Simulation summary

Calculations on Zr3S in P6322 with r2SCAN yield a stiffness matrix element C44 of 44.51 GPa, a Poisson's ratio (Hill) of 0.346, a polycrystalline longitudinal elastic wave velocity v_l of 5.392 km s⁻¹, a S-wave velocity of the polycrystalline material of 2.614 km s⁻¹ and a θ_D from elastic constants of 313.1 K.
Calculations on Cd5Zn3Se6Te2 in R3m with PET-MAD-S 1.6 (machine-learned potential) yield a stiffness matrix element C44 of 16.10 GPa, a Poisson's ratio (Hill) of 0.331, a polycrystalline longitudinal elastic wave velocity v_l of 3.610 km s⁻¹, a S-wave velocity of the polycrystalline material of 1.815 km s⁻¹ and a θ_D from elastic constants of 199.7 K.
Calculations on Zn2AuAl in P4/mmm with MACE-MPA-0 (machine-learned potential) yield a stiffness matrix element C44 of 9.55 GPa and a Poisson's ratio (Hill) of 0.414.
Calculations on CrRu3 in Pm-3m (using the CrCo3 cell parameters) with r2SCAN yield a stiffness matrix element C44 of 513.6 GPa, a largest local magnetic moment (spin contribution) of 0.031 Bohr magnetons, a Poisson's ratio (Hill) of 0.327, a polycrystalline longitudinal elastic wave velocity v_l of 9.691 km s⁻¹, a S-wave velocity of the polycrystalline material of 4.913 km s⁻¹ and a θ_D from elastic constants of 756.5 K.
Calculations on SnGe5N8 in F-43m (on the lattice of SnSi5N8) with PBEsol yield a stiffness matrix element C44 of 228.5 GPa, a Poisson's ratio (Hill) of 0.330, a polycrystalline longitudinal elastic wave velocity v_l of 8.950 km s⁻¹, a S-wave velocity of the polycrystalline material of 4.510 km s⁻¹ and a θ_D from elastic constants of 721.8 K.
Calculations on Zn2Hg2SSe3 in R3m with PET-OMat-S (machine-learned potential) yield a stiffness matrix element C44 of 16.08 GPa, a Poisson's ratio (Hill) of 0.331, a polycrystalline longitudinal elastic wave velocity v_l of 3.410 km s⁻¹, a S-wave velocity of the polycrystalline material of 1.715 km s⁻¹ and a θ_D from elastic constants of 192.9 K.
With PBEsol, we obtain for CuHg2GaTe4 in I-4 a stiffness matrix element C44 of 26.42 GPa, a Poisson's ratio (Hill) of 0.326, a polycrystalline longitudinal elastic wave velocity v_l of 3.214 km s⁻¹, a S-wave velocity of the polycrystalline material of 1.631 km s⁻¹ and a θ_D from elastic constants of 174.4 K.
With PET-OMat-S (machine-learned potential), we obtain for Zr3Cr2C2N3 in I4mm a stiffness matrix element C44 of 106.0 GPa, a Poisson's ratio (Hill) of 0.244, a polycrystalline longitudinal elastic wave velocity v_l of 7.699 km s⁻¹, a S-wave velocity of the polycrystalline material of 4.477 km s⁻¹ and a θ_D from elastic constants of 657.9 K.
Calculations on Hg3MgTe4 in R3m with LDA yield a stiffness matrix element C44 of 10.51 GPa, a Poisson's ratio (Hill) of 0.379, a polycrystalline longitudinal elastic wave velocity v_l of 3.074 km s⁻¹, a S-wave velocity of the polycrystalline material of 1.358 km s⁻¹ and a θ_D from elastic constants of 141.7 K.
Calculations on TiRuAl3 in P3m1 with SevenNet-l3i5 (machine-learned potential) yield a stiffness matrix element C44 of 32.85 GPa, a Poisson's ratio (Hill) of 0.377, a polycrystalline longitudinal elastic wave velocity v_l of 6.117 km s⁻¹, a S-wave velocity of the polycrystalline material of 2.717 km s⁻¹ and a θ_D from elastic constants of 357.1 K.
With MACE-MPA-0 (machine-learned potential), we obtain for SrCa2Pt9 in R-3m a stiffness matrix element C44 of 50.24 GPa, a Poisson's ratio (Hill) of 0.326, a polycrystalline longitudinal elastic wave velocity v_l of 3.885 km s⁻¹, a S-wave velocity of the polycrystalline material of 1.974 km s⁻¹ and a θ_D from elastic constants of 246.7 K.
Calculations on Ti5Rh4Pt in P4/mmm with PET-OMat-S (machine-learned potential) yield a stiffness matrix element C44 of 59.96 GPa, a Poisson's ratio (Hill) of 0.370, a polycrystalline longitudinal elastic wave velocity v_l of 5.231 km s⁻¹, a S-wave velocity of the polycrystalline material of 2.375 km s⁻¹ and a θ_D from elastic constants of 322.5 K.